Relaxed structures from a DFT study of Al on Si's site near the interface of pseudomorphic Si0.75Ge0.25 on Si(001)

They can include metastable forms and reference structures, such as a clean host or a free molecule. Learned potentials proposed many of the starting structures, and made any amorphous part.

A periodic cell (AlGe30Si209, charge -1), relaxed in HSE06:
240
Lattice="12.174 0 0 0 12.174 0 0 0 32.9198" pbc="T T T"
Si 7.914 0.599 0.683
Si 11.564 1.855 0.689
Si 3.037 3.032 0.708
Si 6.678 4.288 0.686
Ge 10.343 5.475 0.711
Si 1.83 6.684 0.706
Si 5.469 7.927 0.703
Ge 9.12 9.135 0.711
Ge 0.63 10.308 0.688
Si 4.27 11.565 0.711
Ge 0.013 0.026 2.085
Si 3.661 1.215 2.076
Ge 7.31 2.444 2.08
Si 10.971 3.634 2.102
Si 2.407 4.85 2.058
Si 6.106 6.11 2.051
Si 9.751 7.309 2.118
Si 1.232 8.477 2.106
Si 4.855 9.739 2.083
Si 8.469 10.98 2.084
Ge 4.249 5.497 3.438
Si 7.91 6.711 3.434
Si 1.867 0.61 3.463
Si 5.469 1.797 3.459
Si 9.165 3.032 3.473
Si 0.604 4.276 3.458
Si 11.582 7.891 3.472
Si 3.04 9.136 3.464
Si 6.667 10.355 3.456
Ge 10.305 11.569 3.495
Si 6.088 0.003 4.837
Si 3.61 7.32 4.841
Si 7.29 8.518 4.784
Si 10.973 9.705 4.823
Si 2.468 10.975 4.821
Si 9.721 1.248 4.89
Ge 1.214 2.433 4.866
Ge 4.87 3.625 4.879
Ge 8.533 4.88 4.852
Si 0.006 6.077 4.855
Si 7.887 0.648 6.217
Si 10.385 5.464 6.25
Si 1.822 6.681 6.226
Ge 5.479 7.885 6.207
Ge 9.13 9.082 6.195
Ge 0.619 10.363 6.217
Si 4.261 11.618 6.199
Si 11.537 1.823 6.266
Si 3.03 3.049 6.288
Si 6.709 4.254 6.266
Si 12.171 0.021 7.636
Si 3.658 1.224 7.621
Si 7.304 2.44 7.622
Si 10.966 3.648 7.631
Si 2.429 4.878 7.627
Si 6.079 6.052 7.628
Si 9.714 7.249 7.61
Si 1.209 8.497 7.584
Ge 4.88 9.789 7.602
Ge 8.544 10.985 7.606
Si 1.829 0.619 8.98
Si 5.475 1.86 8.985
Si 9.137 3.026 8.986
Si 0.613 4.265 9.002
Si 4.261 5.444 8.993
Si 7.904 6.648 8.975
Ge 11.543 7.919 8.992
Ge 3.007 9.136 9.009
Si 6.717 10.369 8.992
Si 10.378 11.576 9.026
Si 1.25 2.437 10.344
Si 8.495 4.833 10.34
Ge 6.114 0.03 10.382
Si 9.73 1.212 10.37
Si 4.864 3.647 10.391
Si 0.016 6.086 10.372
Ge 3.663 7.263 10.423
Ge 7.319 8.52 10.363
Si 10.956 9.764 10.415
Si 2.378 10.986 10.377
Ge 11.588 1.8 11.748
Si 3.023 3.05 11.745
Si 6.705 4.262 11.739
Ge 10.318 5.509 11.735
Si 7.95 0.632 11.795
Si 1.79 6.664 11.783
Si 5.525 7.871 11.788
Si 9.141 9.16 11.781
Si 0.612 10.34 11.776
Ge 4.22 11.577 11.776
Si 7.3 2.454 13.13
Si 2.404 4.849 13.112
Si 6.143 6.069 13.125
Si 1.261 8.525 13.128
Si 3.606 1.25 13.151
Ge 10.93 3.654 13.188
Si 9.718 7.345 13.15
Ge 4.883 9.7 13.19
Si 8.53 10.969 13.157
Si 0.01 12.135 13.166
Si 1.82 0.593 14.523
Ge 5.471 1.813 14.547
Si 9.067 3.068 14.541
Si 0.631 4.261 14.505
Al 4.261 5.479 14.527
Si 7.925 6.699 14.513
Ge 11.575 7.954 14.512
Si 10.353 11.556 14.521
Si 3.021 9.123 14.577
Si 6.739 10.339 14.557
Ge 9.714 1.221 15.914
Ge 1.233 2.439 15.921
Si 8.503 4.887 15.912
Ge 0.029 6.075 15.931
Si 3.645 7.338 15.948
Si 7.313 8.503 15.905
Si 10.947 9.773 15.928
Si 2.425 10.964 15.899
Si 6.089 12.131 15.923
Si 4.884 3.643 15.963
Si 7.876 0.591 17.31
Si 11.559 1.833 17.314
Si 3.087 3.036 17.32
Si 6.701 4.253 17.297
Si 10.325 5.465 17.288
Si 1.861 6.724 17.325
Si 5.475 7.935 17.282
Si 9.126 9.126 17.277
Si 0.608 10.362 17.281
Si 4.251 11.554 17.278
Si 6.085 6.095 18.636
Si 9.737 7.303 18.644
Si 12.172 0.001 18.657
Si 3.652 1.2 18.661
Si 7.313 2.437 18.662
Si 10.949 3.656 18.663
Si 2.447 4.871 18.657
Si 1.206 8.536 18.661
Si 4.877 9.745 18.655
Si 8.514 10.944 18.655
Si 1.826 0.601 20.02
Si 5.481 1.825 20.014
Si 9.133 3.035 20.026
Si 0.613 4.266 20.008
Si 4.269 5.483 20.013
Si 7.907 6.7 20.004
Si 11.556 7.918 20.014
Si 3.043 9.136 20.011
Si 6.692 10.353 20.023
Si 10.344 11.56 20.011
Si 6.092 0.006 21.38
Si 9.743 1.21 21.38
Si 1.217 2.436 21.369
Si 4.872 3.654 21.371
Si 8.519 4.873 21.368
Si 0 6.09 21.369
Si 3.651 7.308 21.37
Si 7.301 8.521 21.373
Si 10.948 9.738 21.377
Si 2.434 10.953 21.38
Si 7.916 0.609 22.74
Si 11.57 1.824 22.734
Si 3.043 3.046 22.728
Si 6.697 4.261 22.732
Si 10.347 5.479 22.727
Si 1.825 6.698 22.73
Si 5.475 7.914 22.732
Si 9.124 9.131 22.737
Si 0.605 10.345 22.735
Si 4.262 11.568 22.734
Si 0.001 -0.001 24.094
Si 3.651 1.221 24.09
Si 7.307 2.437 24.093
Si 10.956 3.653 24.089
Si 2.433 4.871 24.088
Si 6.085 6.087 24.09
Si 9.738 7.303 24.091
Si 1.214 8.52 24.093
Si 4.87 9.741 24.091
Si 8.52 10.957 24.099
Si 5.478 1.827 25.449
Si 0.607 4.263 25.449
Si 4.259 5.478 25.448
Si 3.042 9.133 25.449
Si 1.827 0.612 25.452
Si 9.132 3.043 25.452
Si 7.913 6.694 25.45
Si 11.563 7.912 25.453
Si 6.693 10.347 25.454
Si 10.348 11.567 25.455
Si 6.083 0.001 26.811
Si 9.739 1.219 26.815
Si 1.217 2.438 26.811
Si 4.868 3.652 26.807
Si 8.519 4.867 26.812
Si 12.171 6.087 26.812
Si 3.651 7.305 26.805
Si 7.306 8.52 26.81
Si 10.957 9.739 26.812
Si 2.436 10.959 26.809
Si 7.909 0.609 28.17
Si 11.567 1.831 28.173
Si 3.045 3.046 28.169
Si 6.691 4.258 28.17
Si 10.344 5.474 28.171
Si 1.827 6.699 28.167
Si 5.478 7.909 28.163
Si 9.13 9.132 28.171
Si 0.611 10.35 28.168
Si 4.258 11.567 28.172
Si 0.005 0.002 29.527
Si 3.651 1.222 29.532
Si 7.297 2.431 29.532
Si 10.955 3.654 29.538
Si 2.437 4.874 29.526
Si 6.078 6.084 29.526
Si 9.733 7.301 29.525
Si 1.222 8.525 29.527
Si 4.872 9.735 29.521
Si 8.52 10.96 29.531
Si 1.828 0.61 30.892
Si 5.473 1.827 30.9
Si 9.123 3.039 30.89
Si 0.616 4.266 30.889
Si 4.255 5.48 30.896
Si 7.901 6.696 30.881
Si 11.564 7.908 30.875
Si 3.054 9.125 30.886
Si 6.691 10.349 30.886
Si 10.351 11.574 30.883
Si 8.493 4.866 32.234
Si 0.02 6.099 32.242
Si 7.274 8.515 32.239
Si 10.953 9.735 32.217
Si 2.475 10.961 32.236
Si 9.742 1.218 32.257
Si 1.22 2.438 32.252
Si 4.855 3.654 32.261
Si 3.65 7.304 32.264
Si 6.086 12.17 32.255

A periodic cell (AlGe30Si209, net moment 1 μB), relaxed in HSE06:
240
Lattice="12.174 0 0 0 12.174 0 0 0 32.9198" pbc="T T T"
Si 7.915 0.602 0.682
Si 11.564 1.859 0.688
Si 3.038 3.035 0.707
Si 6.678 4.292 0.685
Ge 10.343 5.478 0.71
Si 1.83 6.687 0.705
Si 5.468 7.93 0.702
Ge 9.12 9.138 0.71
Ge 0.63 10.31 0.686
Si 4.27 11.568 0.71
Ge 0.013 0.03 2.082
Si 3.661 1.219 2.074
Ge 7.309 2.448 2.078
Si 10.97 3.638 2.101
Si 2.406 4.854 2.056
Si 6.105 6.114 2.05
Si 9.75 7.314 2.116
Si 1.231 8.482 2.104
Si 4.854 9.743 2.082
Si 8.469 10.984 2.083
Ge 4.248 5.502 3.435
Si 7.91 6.716 3.432
Si 1.868 0.614 3.46
Si 5.47 1.801 3.457
Si 9.165 3.036 3.47
Si 0.604 4.28 3.456
Si 11.581 7.897 3.471
Si 3.039 9.141 3.462
Si 6.666 10.36 3.454
Ge 10.305 11.574 3.491
Si 6.088 0.009 4.835
Ge 8.532 4.885 4.849
Si 3.607 7.326 4.838
Si 7.289 8.525 4.781
Si 10.972 9.713 4.821
Si 2.467 10.981 4.819
Si 9.721 1.254 4.887
Ge 1.213 2.439 4.862
Ge 4.869 3.631 4.875
Si 0.005 6.083 4.852
Si 7.889 0.654 6.214
Si 10.384 5.47 6.245
Si 1.821 6.687 6.222
Ge 5.477 7.889 6.202
Ge 9.129 9.088 6.191
Ge 0.62 10.37 6.215
Si 4.261 11.624 6.196
Si 11.539 1.828 6.262
Si 3.031 3.055 6.284
Si 6.709 4.259 6.262
Si 12.171 0.03 7.636
Si 3.657 1.232 7.619
Si 7.304 2.447 7.619
Si 10.965 3.654 7.626
Si 2.428 4.884 7.622
Si 6.076 6.058 7.623
Si 9.71 7.256 7.604
Si 1.206 8.504 7.58
Ge 4.878 9.796 7.598
Ge 8.543 10.992 7.603
Si 1.832 0.625 8.978
Si 5.478 1.865 8.981
Si 9.14 3.031 8.981
Si 0.614 4.27 8.996
Si 4.261 5.448 8.988
Si 7.903 6.653 8.969
Ge 11.539 7.925 8.986
Ge 3.006 9.143 9.003
Si 6.716 10.372 8.987
Si 10.378 11.581 9.023
Si 1.252 2.447 10.345
Si 8.495 4.839 10.333
Ge 6.115 0.037 10.381
Si 9.73 1.22 10.368
Si 4.866 3.654 10.387
Si 0.01 6.091 10.363
Ge 3.659 7.269 10.418
Ge 7.316 8.524 10.36
Si 10.952 9.768 10.412
Si 2.376 10.993 10.376
Ge 11.593 1.802 11.746
Si 3.033 3.054 11.746
Si 6.71 4.265 11.733
Ge 10.319 5.511 11.732
Si 7.952 0.633 11.792
Si 1.785 6.668 11.773
Si 5.521 7.873 11.782
Si 9.138 9.161 11.777
Si 0.609 10.342 11.77
Ge 4.222 11.579 11.771
Si 7.303 2.459 13.129
Si 2.394 4.859 13.109
Si 6.142 6.071 13.123
Si 9.712 7.346 13.149
Si 1.253 8.527 13.126
Si 3.607 1.254 13.155
Ge 10.93 3.658 13.185
Ge 4.882 9.703 13.19
Si 8.529 10.972 13.157
Si 0.01 12.137 13.168
Si 1.823 0.587 14.522
Ge 5.475 1.817 14.544
Si 9.072 3.067 14.544
Si 0.635 4.257 14.51
Al 4.266 5.473 14.523
Si 7.924 6.697 14.516
Ge 11.572 7.949 14.511
Si 10.354 11.553 14.52
Si 3.02 9.116 14.569
Si 6.739 10.341 14.555
Ge 9.716 1.219 15.917
Ge 1.235 2.435 15.928
Si 8.501 4.886 15.916
Ge 0.021 6.073 15.935
Si 7.31 8.505 15.907
Si 10.943 9.77 15.93
Si 2.425 10.959 15.905
Si 6.09 12.134 15.928
Si 4.886 3.646 15.976
Si 3.632 7.337 15.957
Si 7.88 0.587 17.313
Si 11.561 1.827 17.317
Si 3.088 3.03 17.326
Si 6.707 4.246 17.305
Si 10.324 5.459 17.295
Si 1.857 6.714 17.332
Si 5.479 7.922 17.28
Si 9.126 9.121 17.28
Si 0.607 10.354 17.281
Si 4.253 11.548 17.278
Si 6.085 6.089 18.643
Si 9.734 7.299 18.648
Si 3.655 1.194 18.667
Si 7.316 2.43 18.67
Si 10.949 3.651 18.668
Si 2.445 4.865 18.666
Si 1.201 8.533 18.666
Si 4.873 9.737 18.655
Si 8.515 10.939 18.659
Si 12.172 12.169 18.661
Si 1.827 0.594 20.022
Si 5.483 1.818 20.019
Si 9.136 3.028 20.032
Si 0.612 4.259 20.015
Si 4.271 5.476 20.018
Si 7.909 6.693 20.009
Si 11.555 7.911 20.018
Si 3.043 9.128 20.012
Si 6.692 10.344 20.023
Si 10.345 11.554 20.014
Si 9.745 1.204 21.384
Si 1.218 2.43 21.373
Si 4.873 3.648 21.376
Si 8.52 4.867 21.373
Si 12.173 6.084 21.374
Si 3.65 7.301 21.374
Si 7.3 8.515 21.377
Si 10.948 9.733 21.381
Si 2.434 10.947 21.383
Si 6.092 12.172 21.382
Si 7.917 0.601 22.741
Si 11.571 1.818 22.737
Si 3.044 3.04 22.731
Si 6.698 4.256 22.735
Si 10.347 5.474 22.732
Si 1.826 6.692 22.733
Si 5.476 7.908 22.735
Si 9.124 9.126 22.739
Si 0.606 10.339 22.737
Si 4.263 11.562 22.736
Si 3.652 1.216 24.092
Si 7.307 2.431 24.095
Si 10.957 3.648 24.092
Si 2.433 4.866 24.091
Si 6.086 6.082 24.093
Si 9.738 7.298 24.094
Si 1.215 8.516 24.096
Si 4.87 9.736 24.094
Si 8.52 10.951 24.101
Si 0.002 12.168 24.097
Si 4.26 5.474 25.45
Si 1.827 0.607 25.453
Si 5.479 1.822 25.45
Si 9.132 3.039 25.453
Si 0.608 4.259 25.451
Si 7.913 6.69 25.452
Si 11.563 7.909 25.455
Si 3.043 9.129 25.451
Si 6.694 10.343 25.456
Si 10.349 11.562 25.456
Si 9.74 1.216 26.816
Si 1.217 2.435 26.812
Si 4.869 3.649 26.808
Si 8.519 4.864 26.812
Si 12.172 6.084 26.814
Si 3.651 7.302 26.806
Si 7.306 8.517 26.811
Si 10.957 9.736 26.814
Si 2.436 10.956 26.811
Si 6.084 12.171 26.812
Si 7.909 0.607 28.171
Si 11.567 1.829 28.174
Si 3.046 3.044 28.169
Si 6.692 4.256 28.171
Si 10.345 5.473 28.171
Si 1.827 6.697 28.168
Si 5.478 7.908 28.164
Si 9.13 9.131 28.172
Si 0.612 10.348 28.169
Si 4.259 11.566 28.173
Si 0.005 0.002 29.527
Si 3.652 1.221 29.533
Si 7.298 2.431 29.532
Si 10.956 3.653 29.538
Si 2.437 4.873 29.526
Si 6.078 6.083 29.526
Si 9.733 7.3 29.525
Si 1.222 8.524 29.528
Si 4.873 9.734 29.521
Si 8.521 10.959 29.531
Si 1.828 0.611 30.892
Si 5.474 1.828 30.9
Si 9.124 3.04 30.891
Si 0.617 4.266 30.889
Si 4.256 5.481 30.896
Si 7.902 6.697 30.881
Si 11.564 7.909 30.875
Si 3.055 9.126 30.886
Si 6.691 10.35 30.886
Si 10.352 11.575 30.883
Si 8.493 4.868 32.234
Si 0.02 6.1 32.242
Si 7.273 8.516 32.238
Si 10.953 9.737 32.216
Si 2.475 10.962 32.235
Si 9.742 1.22 32.256
Si 1.22 2.44 32.251
Si 4.855 3.656 32.261
Si 3.649 7.306 32.263
Si 6.086 12.172 32.254

A periodic cell (AlGe60Si419, charge -1), relaxed in HSE06:
480
Lattice="12.174 12.174 0 -12.174 12.174 0 0 0 32.9198" pbc="T T T"
Si -0.61 1.856 0.69
Ge -1.83 5.476 0.712
Si 1.83 6.684 0.707
Si -6.706 7.927 0.703
Si 5.469 7.926 0.704
Ge -3.054 9.136 0.712
Ge 9.12 9.135 0.712
Ge 0.63 10.307 0.689
Si -7.905 11.566 0.712
Si 4.271 11.565 0.712
Si -4.26 12.774 0.684
Si 7.914 12.773 0.684
Si -0.61 14.029 0.69
Si -9.137 15.206 0.709
Si 3.038 15.205 0.708
Si -5.495 16.462 0.687
Si 6.679 16.462 0.686
Ge -1.831 17.648 0.712
Si 1.83 18.857 0.706
Ge 0.63 22.482 0.688
Ge 0.013 0.026 2.086
Si -1.204 3.634 2.103
Si 2.406 4.85 2.059
Si -6.068 6.11 2.051
Si 6.106 6.11 2.053
Si -2.422 7.31 2.119
Si 1.231 8.478 2.108
Si -7.319 9.739 2.083
Si 4.856 9.739 2.086
Si -3.704 10.98 2.085
Si 8.469 10.98 2.085
Ge 0.013 12.2 2.085
Si -8.514 13.39 2.079
Si 3.661 13.389 2.076
Ge -4.864 14.618 2.081
Ge 7.31 14.618 2.079
Si -1.205 15.806 2.104
Si 2.406 17.023 2.057
Si -2.423 19.482 2.118
Si 1.231 20.652 2.106
Ge 4.248 5.497 3.438
Si -4.264 6.712 3.434
Ge 4.248 17.671 3.437
Si -4.263 18.885 3.436
Si -3.01 3.032 3.473
Si 0.603 4.276 3.459
Si -0.592 7.893 3.476
Si -9.134 9.136 3.464
Si 3.04 9.136 3.466
Si -5.507 10.355 3.457
Si 6.669 10.353 3.46
Ge -1.869 11.569 3.497
Ge 10.305 11.569 3.496
Si -10.309 12.785 3.467
Si 1.867 12.784 3.464
Si -6.705 13.971 3.461
Si 5.469 13.97 3.459
Si -3.01 15.204 3.477
Si 0.604 16.449 3.458
Si -0.592 20.065 3.472
Si 3.61 7.32 4.842
Si -4.883 8.519 4.784
Si 7.294 8.517 4.788
Si -1.2 9.709 4.828
Si -9.706 10.975 4.822
Si 2.468 10.975 4.822
Si -6.086 12.177 4.838
Si 6.088 12.177 4.838
Si 3.61 19.494 4.84
Si -1.201 21.879 4.823
Ge 1.21 2.436 4.871
Ge -3.642 4.88 4.852
Si 0.005 6.078 4.857
Si -2.454 13.419 4.896
Si 9.72 13.423 4.891
Ge 1.213 14.607 4.867
Ge -7.305 15.8 4.879
Ge 4.869 15.799 4.877
Ge -3.641 17.053 4.854
Si 0.006 18.251 4.854
Si 1.822 6.681 6.227
Ge -6.695 7.885 6.205
Ge 5.48 7.884 6.207
Ge -3.045 9.082 6.197
Ge 0.622 10.368 6.224
Si -7.912 11.619 6.2
Si 4.261 11.617 6.201
Si -4.289 12.817 6.224
Si 7.887 12.822 6.218
Si 1.822 18.856 6.225
Ge -3.039 21.253 6.201
Ge 0.618 22.538 6.217
Si -0.642 1.826 6.271
Si 3.03 3.05 6.289
Si -1.791 5.464 6.252
Si -0.636 13.997 6.269
Si 3.03 15.222 6.287
Si -5.466 16.428 6.267
Si 6.708 16.427 6.265
Si -1.788 17.638 6.252
Si -0.004 0.023 7.636
Si -1.217 3.651 7.64
Si 2.429 4.878 7.628
Si -2.46 7.249 7.611
Si 1.209 8.498 7.584
Ge -7.292 9.789 7.601
Ge 4.879 9.787 7.601
Ge -3.634 10.977 7.615
Ge 8.543 10.984 7.605
Si 0 12.202 7.646
Si -8.516 13.399 7.621
Si 3.656 13.398 7.622
Si -4.87 14.613 7.622
Si 7.303 14.614 7.622
Si -1.208 15.822 7.633
Si 2.429 17.052 7.625
Si -6.095 18.225 7.63
Si 6.079 18.226 7.625
Si -2.452 19.42 7.619
Si 1.208 20.671 7.583
Si 0.612 4.266 9.003
Si 4.261 5.444 8.996
Si -4.272 6.646 8.975
Ge -0.631 7.919 8.993
Ge 3.007 9.136 9.009
Si -5.463 10.358 9.006
Si 6.717 10.366 8.991
Si -1.797 11.576 9.029
Si 10.377 11.576 9.025
Si -10.346 12.796 8.978
Si 1.834 12.803 8.994
Si -6.698 14.035 8.986
Si 5.476 14.029 8.983
Si -3.037 15.201 8.986
Si 9.125 15.203 8.999
Si 0.615 16.441 9.003
Si 4.261 17.617 8.989
Si -4.268 18.823 8.976
Ge -0.619 20.09 9.005
Ge 3.005 21.318 9.003
Si 1.252 2.438 10.344
Si -3.678 17.006 10.339
Si -3.691 4.842 10.356
Si 0.015 6.086 10.372
Ge 3.66 7.263 10.424
Ge -4.857 8.503 10.379
Ge 7.317 8.519 10.364
Si -1.22 9.762 10.414
Si -9.796 10.99 10.375
Si 2.375 10.984 10.378
Ge -6.056 12.206 10.382
Ge 6.114 12.2 10.38
Si -2.444 13.388 10.369
Si 9.731 13.385 10.371
Si 1.253 14.627 10.361
Si -7.308 15.821 10.392
Si 4.864 15.819 10.383
Si 0.027 18.249 10.388
Ge 3.661 19.441 10.411
Si -1.22 21.939 10.415
Ge -0.583 1.798 11.747
Si 3.024 3.051 11.746
Ge -1.855 5.505 11.737
Ge -0.585 13.972 11.749
Si -5.467 16.438 11.741
Ge -1.857 17.687 11.736
Si 1.788 6.662 11.784
Si -6.673 7.872 11.8
Si 5.523 7.871 11.789
Si -3.034 9.16 11.784
Si 9.138 9.162 11.78
Si 0.609 10.336 11.777
Ge -7.954 11.586 11.77
Ge 4.22 11.57 11.771
Si -4.222 12.809 11.796
Si 7.95 12.8 11.79
Si 3.043 15.229 11.762
Si 6.684 16.428 11.755
Si 1.811 18.848 11.796
Si 0.61 22.52 11.771
Si 2.404 4.848 13.112
Si -2.475 7.336 13.144
Si 1.247 8.518 13.129
Si 3.602 13.413 13.149
Si -4.86 14.634 13.13
Si 7.308 14.622 13.128
Si -6.032 18.244 13.126
Si -2.46 19.521 13.149
Si 1.253 20.705 13.126
Ge -1.239 3.651 13.187
Ge -7.287 9.715 13.186
Ge 4.875 9.697 13.191
Si -3.642 10.972 13.156
Si 8.527 10.97 13.158
Si 0.008 12.133 13.165
Si -8.561 13.427 13.153
Ge -1.223 15.836 13.18
Si 2.447 17.039 13.153
Si 6.096 18.233 13.162
Si 0.012 24.309 13.167
Si 0.636 4.251 14.505
Al 4.261 5.48 14.527
Si -4.265 6.694 14.53
Ge -0.616 7.943 14.515
Si -1.821 11.556 14.523
Si 10.353 11.556 14.519
Si -10.344 12.751 14.521
Si 1.817 12.762 14.524
Ge -6.693 13.992 14.547
Ge 5.466 13.999 14.53
Si 9.073 15.238 14.541
Si -3.089 15.252 14.543
Si 0.644 16.441 14.526
Si 4.263 17.651 14.53
Si -4.254 18.882 14.514
Ge -0.604 20.132 14.511
Si 3.011 9.119 14.577
Si -5.432 10.345 14.558
Si 6.729 10.354 14.555
Si 3.027 21.283 14.557
Ge 1.239 2.426 15.921
Si -3.661 4.884 15.912
Ge 0.032 6.067 15.93
Si 3.643 7.337 15.947
Si -4.855 8.511 15.907
Si 7.307 8.516 15.905
Si -1.228 9.771 15.927
Si -9.741 10.944 15.904
Si 2.423 10.961 15.9
Si -6.083 12.135 15.922
Si 6.082 12.148 15.927
Ge -2.46 13.397 15.913
Ge 9.717 13.393 15.915
Ge 1.224 14.604 15.923
Si 4.871 15.855 15.925
Si -3.673 17.068 15.911
Ge 0.016 18.254 15.933
Si 3.659 19.468 15.91
Si -1.229 21.949 15.929
Si -7.288 15.819 15.962
Si -0.611 1.83 17.313
Si -1.842 5.465 17.292
Si 1.862 6.722 17.326
Si -6.689 7.916 17.268
Si 5.473 7.937 17.28
Si -3.042 9.127 17.282
Si 9.123 9.129 17.276
Si 0.606 10.36 17.281
Si -7.92 11.554 17.276
Si 4.248 11.554 17.276
Si -4.297 12.767 17.311
Si 7.877 12.767 17.308
Si -0.622 14.005 17.319
Si -9.085 15.208 17.319
Si 3.075 15.23 17.305
Si -5.473 16.428 17.297
Si 6.696 16.448 17.282
Si -1.856 17.64 17.294
Si 1.865 18.877 17.311
Si 0.608 22.535 17.279
Si -6.087 6.096 18.645
Si 6.085 6.097 18.635
Si -2.433 7.303 18.646
Si -7.307 9.734 18.64
Si 3.662 13.387 18.645
Si 7.297 14.614 18.646
Si -2.439 19.48 18.644
Si 1.221 20.707 18.645
Si 0 0 18.657
Si -1.224 3.653 18.662
Si 2.447 4.869 18.656
Si 1.206 8.534 18.66
Si 4.877 9.746 18.655
Si -3.659 10.946 18.654
Si 8.512 10.946 18.655
Si -0.003 12.173 18.656
Si -8.522 13.373 18.661
Si -4.862 14.613 18.662
Si -1.229 15.831 18.665
Si 2.445 17.045 18.665
Si 0.613 4.266 20.008
Si 4.269 5.483 20.012
Si -4.261 6.701 20.007
Si -0.615 7.919 20.015
Si -9.13 9.134 20.01
Si 3.043 9.138 20.009
Si -5.485 10.342 20.011
Si 6.691 10.354 20.023
Si -1.831 11.56 20.013
Si 10.343 11.56 20.008
Si -10.348 12.775 20.02
Si 1.829 12.786 20.007
Si -6.694 13.997 20.013
Si 5.479 14.001 20.014
Si -3.043 15.208 20.028
Si 9.124 15.214 20.013
Si 0.608 16.439 20.012
Si 4.269 17.657 20.018
Si -4.268 18.874 20.004
Si -0.608 20.087 20.001
Si 1.217 2.436 21.368
Si -3.655 4.871 21.368
Si 0.001 6.089 21.369
Si 3.652 7.308 21.368
Si -4.874 8.521 21.373
Si 7.301 8.521 21.373
Si -1.225 9.739 21.377
Si -9.74 10.953 21.379
Si 2.438 10.961 21.371
Si -6.085 12.172 21.371
Si 6.092 12.181 21.378
Si -2.432 13.384 21.38
Si 9.736 13.388 21.37
Si 1.218 14.61 21.369
Si -7.303 15.827 21.369
Si 4.872 15.827 21.374
Si -3.656 17.047 21.368
Si 0 18.265 21.369
Si 3.651 19.482 21.372
Si -1.219 21.909 21.368
Si -0.61 1.826 22.727
Si 3.043 3.047 22.727
Si -1.827 5.479 22.727
Si 1.826 6.699 22.729
Si -6.698 7.914 22.734
Si 5.475 7.914 22.731
Si -3.049 9.131 22.737
Si 9.129 9.129 22.73
Si 0.608 10.35 22.729
Si -7.912 11.567 22.732
Si 4.261 11.57 22.732
Si -4.261 12.777 22.735
Si 7.916 12.784 22.737
Si -0.605 13.998 22.733
Si 3.042 15.221 22.73
Si -5.479 16.434 22.731
Si 6.697 16.435 22.733
Si -1.828 17.653 22.727
Si 1.824 18.872 22.731
Si 0.605 22.518 22.732
Si -0.002 0 24.089
Si -1.219 3.653 24.088
Si 2.433 4.872 24.087
Si -6.088 6.087 24.092
Si 6.085 6.087 24.09
Si -2.436 7.303 24.09
Si 1.216 8.524 24.089
Si -7.305 9.741 24.092
Si 4.87 9.742 24.089
Si -3.655 10.956 24.098
Si 8.523 10.955 24.093
Si 0.002 12.174 24.094
Si -8.523 13.395 24.088
Si 3.651 13.395 24.09
Si -4.869 14.607 24.089
Si 7.307 14.61 24.093
Si -1.218 15.827 24.088
Si 2.433 17.045 24.09
Si -2.436 19.477 24.09
Si 1.214 20.695 24.093
Si 0.608 4.263 25.448
Si 4.259 5.478 25.448
Si -0.61 7.914 25.449
Si -9.132 9.133 25.449
Si 3.043 9.134 25.448
Si -10.35 12.786 25.448
Si -6.697 14 25.448
Si 5.478 14.001 25.449
Si -3.044 15.215 25.449
Si 0.607 16.437 25.45
Si 4.259 17.652 25.449
Si -4.261 18.867 25.449
Si -3.042 3.044 25.452
Si -4.261 6.694 25.451
Si -5.481 10.347 25.455
Si 6.695 10.347 25.451
Si -1.826 11.566 25.454
Si 10.348 11.567 25.453
Si 1.826 12.786 25.452
Si -0.612 20.086 25.453
Si 1.217 2.438 26.809
Si -3.655 4.867 26.812
Si -0.002 6.088 26.81
Si 3.651 7.306 26.804
Si -4.868 8.52 26.81
Si 7.306 8.52 26.808
Si -1.217 9.739 26.811
Si -9.74 10.961 26.807
Si 2.436 10.959 26.809
Si -6.091 12.175 26.81
Si 6.085 12.174 26.809
Si -2.435 13.393 26.814
Si 9.739 13.393 26.814
Si 1.217 14.612 26.811
Si -7.306 15.826 26.806
Si 4.869 15.826 26.808
Si -3.656 17.04 26.809
Si -0.003 18.261 26.812
Si 3.65 19.48 26.806
Si -1.218 21.914 26.811
Si -0.607 1.831 28.172
Si 3.044 3.046 28.168
Si -1.829 5.475 28.17
Si 1.827 6.699 28.166
Si -6.696 7.91 28.164
Si 5.478 7.91 28.162
Si -3.044 9.132 28.171
Si 9.129 9.132 28.17
Si 0.611 10.35 28.168
Si -7.917 11.568 28.171
Si 4.259 11.567 28.171
Si -4.266 12.783 28.169
Si 7.909 12.783 28.169
Si -0.608 14.004 28.173
Si 3.045 15.22 28.169
Si -5.483 16.431 28.169
Si 6.692 16.432 28.171
Si -1.831 17.647 28.17
Si 1.826 18.872 28.168
Si 0.61 22.524 28.168
Si -1.218 3.654 29.537
Si 2.436 4.874 29.526
Si 6.078 6.084 29.526
Si -2.44 7.301 29.525
Si 1.222 8.525 29.527
Si -7.302 9.736 29.52
Si 4.873 9.735 29.521
Si -3.654 10.96 29.531
Si 8.52 10.96 29.531
Si -12.169 12.176 29.527
Si 0.005 12.176 29.527
Si -8.523 13.396 29.532
Si 3.652 13.395 29.532
Si -4.877 14.606 29.532
Si 7.298 14.605 29.532
Si -1.219 15.827 29.538
Si 2.436 17.047 29.527
Si 6.078 18.258 29.527
Si -2.441 19.474 29.524
Si 1.221 20.699 29.528
Si 0.616 4.266 30.89
Si 4.255 5.48 30.897
Si -4.272 6.697 30.881
Si -0.61 7.908 30.875
Si -9.12 9.126 30.887
Si 3.055 9.125 30.887
Si -5.484 10.35 30.886
Si 6.691 10.349 30.886
Si -1.823 11.574 30.884
Si 10.351 11.574 30.883
Si -10.346 12.784 30.892
Si 1.828 12.783 30.892
Si -6.701 14.002 30.901
Si 5.474 14.001 30.9
Si -3.051 15.213 30.891
Si 9.124 15.213 30.891
Si 0.616 16.439 30.89
Si 4.255 17.654 30.897
Si -4.273 18.87 30.881
Si -0.611 20.082 30.875
Si -3.68 4.867 32.235
Si 0.02 6.099 32.242
Si -4.9 8.515 32.239
Si 7.273 8.515 32.239
Si -1.221 9.735 32.217
Si -9.699 10.961 32.236
Si 2.475 10.96 32.237
Si -3.681 17.04 32.235
Si 0.019 18.272 32.243
Si -1.221 21.909 32.217
Si 1.22 2.438 32.252
Si 3.65 7.304 32.265
Si -6.089 12.171 32.256
Si 6.086 12.17 32.255
Si -2.432 13.392 32.257
Si 9.743 13.393 32.257
Si 1.22 14.612 32.252
Si -7.319 15.828 32.262
Si 4.856 15.828 32.261
Si 3.649 19.478 32.264
